Computed values

crystal & symmetry & system & functional & remark & result \\
\hline
wurtzite GaN co-doped with Mg (25% of cation sites) and Ti (25% of cation sites) & - & no applied stress, one quasirandom Ga$_{24}$Mg$_{12}$Ti$_{12}$N$_{48}$ supercell, single-domain homogeneous reversal by way of the h-BN-type structure & DFT-LDA & not checked against measurements & activation barrier for ferroelectric switching 123.6 meV per formula unit; energy difference between the reversed and initial states at fixed dopant positions 14.3 meV per formula unit; P$_{sp}$ (half the switching charge along c) 121.2 μC/cm² \\
half-Heusler MgPtSb & - & structure optimized with r2SCAN & r2SCAN with spin–orbit coupling + Boltzmann transport with a constant mean free path & the same calculation in r2SCAN missed its lab check & ordinary Hall coefficient for ω$_{cτ}$ ≪ 1 at 295 K (R$_H$ < 0 for electrons) 2.66 ×10⁻¹⁰ m³/C \\
carbon-depositing step CH$_3$C* → CH$_3$* + C* on silicon-terminated NbSi$_2$(10$\bar{1}$2) & - & - & RPBE//rev-vdW-DF2 & the surface itself rearranges & forward barrier E$_a$,fwd, referenced to the adsorbed reactant 2.19 eV \\
the gas-phase reaction Nb(OMe)5 + H2O → Nb(OH)(OMe)4 + MeOH & - & - & r2SCAN-D4//PBE0-D3(BJ) & not checked against measurements; the saddle lies below the separated products; the reactants first form a complex; the barrier from the reactants' complex may be much higher & ΔH^‡ at 298 K for one step, referenced to isolated reactants -28.3 kJ mol⁻¹ \\
C$_2$F$_3$⁻ formation from gaseous CF$_2$CFCF$_2$ by electron-induced dipolar dissociation with loss of CF$_2$⁺ & - & parent molecule: pentafluoroallyl radical & PBE0-D3(BJ)//ωB97X-D3(BJ) & not checked against measurements & minimum energy thermochemically required for the reaction at 0 K 12.57 eV \\
the gas-phase ion-pair formation e⁻ + tBu-dad → (CH3)2CNCHCHNC(CH3)3⁺ (rearranged) + CH3⁻ + e⁻ & - & parent molecule: 1,4-di-tert-butyl-1,4-diazabutadiene & r2SCAN-D4//ωB97X-D3(BJ) & not checked against measurements & minimum energy thermochemically required for the reaction at 0 K 8.14 eV \\
Bi1 La2 N1 & P4/nmm, tetragonal & structure optimized with r2SCAN & LAK & without dispersion, so weakly bound layers or chains may lie too far apart; its Fermi surface is small, so slight doping could change this greatly; it has a gap, or nearly one, in some functional, so may be no metal & v$_F$ (Fermi-surface average) 2.68 ×10⁵ m/s \\
GeH$_2$FCl → GeH$_2$F + Cl (gas phase) & - & - & PBE0-D3(BJ)//ωB97X-D3(BJ) & not checked against measurements & bond cleavage energy at 0 K 4.15 eV \\
decomposition of surface-bound Ru(C$_2$H$_5$) to surface-bound Ru(C$_2$H$_4$) and hydrogen adatom on Ru(0001) & - & - & RPBE//rev-vdW-DF2 & the barrier may be too low, as DFT didn't follow the whole path & forward barrier E$_a$,fwd, referenced to the adsorbed reactant 0.19 eV \\
ditantalum boride & I4/mcm, tetragonal & structure optimized with r2SCAN & GGA-PBEsol & the lattice has imaginary phonons at 295 K in one or more functionals & product of bulk resistivity and electron mean free path for current along a, with constant mean free path 16.5 ×10⁻¹⁶ Ω m²; ρλ along the c axis at constant λ 7.50 ×10⁻¹⁶ Ω m²; resistivity scaling figure of merit ρλ (constant-λ approximation, from orientation-averaged σ) 11.8 ×10⁻¹⁶ Ω m² \\
reaction Ir(C2H4)2(Cp)* → Ir(C2H4)2* + (Cp)* on Al/Ir-terminated IrAl(110) & - & - & harmonic transition-state theory on RPBE//rev-vdW-DF2 & the path may rise further; a lower path, on which other bonds change too, may exist; only an estimate, as no saddle converged & lg(k$_{rev}$/s⁻¹) at 300 °C, site-normalised, unit coverages -17.3; log10 of the fraction of gas-phase collisions with the surface that lead to reaction at 300 °C -28.7 \\
reaction Ti(N(CH3)2)* → Ti* + N(CH3)2* on Si-terminated C49-TiSi2(021) (axes a < c < b) & - & - & rev-vdW-DF2 & this method puts whole depositions too far uphill & reaction energy for separately adsorbed reactants and products 0.23 eV \\
amorphous In$_2$O$_3$ & - & O atom (bonded to 4 In; 3.96 Å from the defect) at interstitial H (charge -1; as H on metal; nearest metals In at 1.9 Å, In at 1.9 Å, In at 2.7 Å, In at 2.7 Å and In at 3.4 Å) & r²SCAN & such values missed their lab check; a learned potential made the glass; usually not the lowest form at this charge; includes a lasting rearrangement of the glass & ¹⁷O quadrupolar coupling constant C_Q -2.20 MHz; asymmetry parameter η of the electric field gradient tensor 0.48 \\
indium phosphide & F$\bar{4}$3m, cubic & V_P at the (111) CTB (coherent twin boundary), rotation twin, q = +1 & PBEsol on rescaled r2SCAN geometries (VASP) & not checked against measurements; uncertain by about 0.005 eV from the potential step across the fault & dopant segregation energy at the site closest to the fault plane, taken from the side of the polar fault with the lower dopant energy, negative values meaning segregation is favored -0.027 eV \\
IGZO & P2/m, monoclinic & (Hf$_\text{In}$ + Li$_\text{Zn}$) complex, Ga and Zn ordered in rows, charge 0, on the In site with 6 O at 2.17 to 2.23 Å, atom: Hf with 7 O at 2.03 to 2.35 Å, part of the defect & r2SCAN ΔSCF & such values missed their lab check, which had only other elements; the frozen core may make Hf's shifts 10 to 20% too large & Hf 4f BE shift referenced to the hafnium-on-gallium defect with charge +1 -0.07 eV; initial-state contribution to the Hf 4f core-level shift relative to substitutional Hf on the Ga site in charge state +1 -0.01 eV; final-state component of the Hf 4f CLS (vs. Hf_Ga with q = +1) -0.06 eV \\
aqueous reaction Si(CH3)3(OSi(CH3)3) + H2O → Si(OH)(CH3)3 + Si(OH)(CH3)3 & - & purely implicit solvation in pure water, undissociated molecules at 1 M & ωB97M-V/C-PCM//B3LYP-D4 & checked against only a few measurements & Gibbs free energy of reaction at 25 °C 4.8 kJ mol⁻¹ \\
isolated Ba⁰–Bi⁰ atom pair & - & sign convention: + for a positive Bi end, state: lowest found & scalar-relativistic r2SCAN & - & μ(R = 0.9 Å) 0.00 D; μ(R = 1 Å) -1.34 D; μ(R = 1.1 Å) -2.08 D; μ(R = 1.2 Å) -2.50 D; μ(R = 1.3 Å) -4.08 D; μ(R = 1.4 Å) -4.52 D \\
amorphous Si$_3$N$_4$ with 4.3×10¹⁴ cm⁻² NH$_2$ and 4.3×10¹⁴ cm⁻² NH & - & reaction N-H* + HfI4 → N-HfI3* + HI at a full inhibitor layer of acetylacetone (enol) (bound by Hacac + NH2* → C5H7O2* + NH3; 3.4 per nm²), less one molecule per cell,, in-plane cell area 1.16 nm², pressure of the gas 10 Pa & transition-state theory on r2SCAN+rVV10 & not checked against measurements; from a constrained structure, not a true saddle; its edge-sharing tetrahedra may be unusually reactive; one patch of a glass that a learned potential made; the slab has a lower form; with estimated vibrations & log10 of the forward prefactor in s⁻¹ at 250 °C, with the adsorbed state as the initial state 11.5; log10 of the forward rate constant from the adsorbed state (s⁻¹) at 250 °C -18.2 \\
gaseous WI3 & - & name: tungsten triiodide & ωB97M-V//ωB97X-D3(BJ) & a ground state's spin is unsure & cation relaxation energy (E$_{relaxed}$ − E$_{neutral}$ geometry) -0.09 eV \\
wurtzite cadmium selenide & P6$_3$mc, hexagonal & F$_\text{Se}$ defect & r2SCAN+rVV10 with HSE06 band edges & this method missed its lab check & maximum stable charge state 1 e; lowest thermodynamically stable charge state 0.00 e \\
alpha-Al2O3 & R-3c & C on Al's site, charge +1, C relaxed off the site, no free-carrier scattering, 1e20 defects/cm³ & HSE06 (partly with r2SCAN force constants) + T-matrix and Boltzmann transport & the same calculation in r2SCAN missed its lab check on dopants that give free carriers & mode-averaged phonon scattering rate at 2 THz due solely to defect-induced mass disorder 0.022 ns⁻¹; mode-averaged phonon scattering rate at 3 THz due solely to defect-induced mass disorder 0.11 ns⁻¹; mode-averaged phonon scattering rate at 4 THz due solely to defect-induced mass disorder 0.37 ns⁻¹; mode-averaged phonon scattering rate at 6 THz due solely to defect-induced mass disorder 2.2 ns⁻¹; mode-averaged phonon scattering rate at 8 THz due solely to defect-induced mass disorder 11 ns⁻¹; mode-averaged phonon scattering rate at 12 THz due solely to defect-induced mass disorder 18 ns⁻¹ \\
reaction Rh(acac)(cod)* → Rh(CH3C(O)CHC(CH2)O)(cod)* + H* on Rh(211) & - & acac: acetylacetonate, cod: 1,5-cyclooctadiene & r2SCAN+rVV10//rev-vdW-DF2 & the same calculation in rev-vdW-DF2 missed its lab check; the slab's lower magnetic state isn't used & forward barrier E$_a$,fwd, referenced to the adsorbed reactant 0.42 eV; TS energy vs. gas-phase reactant -3.20 eV \\
amorphous In-Ga-Zn-O (In:Ga:Zn = 1:2:1) & - & O atom (bonded to 1 In and 2 Ga; 3.63 Å from the defect) (the lower in coupling of 2 such) at an O vacancy holding two H (charge 0; as two H on metals; the missing O was bonded to 1 Ga and 3 Zn; nearest metals Zn at 1.7 Å, Zn at 1.9 Å, Zn at 1.9 Å, Ga at 2.4 Å and In at 3.5 Å) & r²SCAN & such values missed their lab check; a learned potential made the glass; includes a lasting rearrangement of the glass & ¹⁷O quadrupolar coupling constant C_Q 5.98 MHz; asymmetry parameter η of the electric field gradient tensor 0.22 \\
amorphous In-Ga-Zn oxide (In:Ga:Zn = 3:1:2) & - & H atom (neighbours Ga at 1.58 Å (which has 3 O), In at 2.24 Å (5 O); nearest O at 2.64 and 2.64 Å) at interstitial H (charge -1; as H on metal; nearest metals Ga at 1.6 Å, In at 2.2 Å, Zn at 3.2 Å, Zn at 3.3 Å and Zn at 3.3 Å) & HSE06 on r2SCAN geometries & such values missed their lab check, which had only other elements; a learned potential made the glass; usually not the lowest form at this charge & quadrupolar coupling C_Q(²H) 0.079 MHz; asymmetry parameter η of the electric field gradient tensor 0.12 \\
gaseous BHFCl⁺ & - & doublet, cation of: chlorofluoroborane & ωB97X-D3(BJ) & - & ZPVE 0.363 eV \\
zirconium disilicide & Cmcm, orthorhombic & O substituting for Si in an off-center position, Wyckoff 4c site of Si, shortest interatomic distance 2.60 Å (to Si) & LAK + defect scattering theory & not checked against measurements & direction-averaged residual resistivity per atomic percent in the dilute limit 52.3 μΩ cm per at.% \\
amorphous SiO2 with 4.1 OH per nm² & - & reaction C6H4N3* + H2O → benzotriazole + OH* at a full inhibitor layer of benzotriazole (bound by benzotriazole + OH* → C6H4N3* + H2O; 2.1 per nm²), 1.45 nm² cell & HSE06-D3(BJ)//r2SCAN+rVV10 & r2SCAN+rVV10 missed its lab check on layers' densities and losses; a higher saddle may lie on the way; one patch of a glass that a learned potential made; the slab has a lower form & reaction barrier from the adsorbed state 0.70 eV; ΔE‡ relative to the separated reactants 0.07 eV \\
TiO$_2$ (anatase, 8 f.u.) with 2 of the Ti sites occupied by Lu and 1 of the O sites vacant & - & lowest-energy config. found, stress σ = 0, s.g. P1, ideal anatase axes a ≤ b & GGA-PBEsol & not checked against measurements; the anatase cell is probably only metastable; the anatase cell is partly reconstructed; an anion lies between two sites, so this means little; includes local shifts around the defects & site-averaged Ti polar displacement δ$_a$ 0.045 Å; average Ti polar off-centering along b 0.000 Å; average polar shift of Ti in the c direction 0.057 Å; ionic polarisation (point-charge model, formal valences) 14.6 μC/cm² \\
otherwise hydrogen-terminated 4H-SiC(0001) surface with steps one bilayer high & - & reaction SiHCl3(g) → SiHCl2* + Cl* (dissociative adsorption) at two neighbouring atoms of a step's edge (bare C and bare C), A = 2.62 nm² per surface cell & ωB97M-V//r2SCAN+rVV10 & not checked against measurements & reaction energy relative to the separated reactants -1.99 eV \\
PF(a) → F(a) + P(a) dissociation step on the Si-terminated (112) facet of tetragonal MoSi$_2$ & - & - & harmonic transition-state theory on r2SCAN+rVV10//rev-vdW-DF2 & the same calculation in rev-vdW-DF2 missed its lab check on barriers; the surface itself rearranges & lg(k$_{rev}$/s⁻¹) at 300 °C, site-normalised, unit coverages -8.8 \\
monoclinic hafnia & P2$_1$/c, monoclinic & Ti$_\text{Hf}$ defect, charge +1, spin 1/2, about C1 symmetry, nucleus: O with 3 Hf at 2.03 to 2.18 Å, 2.76 Å from the atom with the most spin & DD-PBE0 on HSE06 geometries & the sign means little, as η is near 1 & nuclear quadrupole coupling constant of ¹⁷O -1.29 MHz \\
m-phase Hf$_{0.5}$Zr$_{0.5}$O$_2$ (P21/c) with a tellurium content of 12.5% of all cations & - & zero external stress, random alloy modelled by one Hf$_{14}$Zr$_{14}$Te$_4$O$_{64}$ SQS & HSE & not checked against measurements & pseudocubic lattice parameter, shortest axis 5.179 Å; intermediate pseudocubic lattice constant 5.194 Å; longest pseudocubic lattice parameter 5.372 Å \\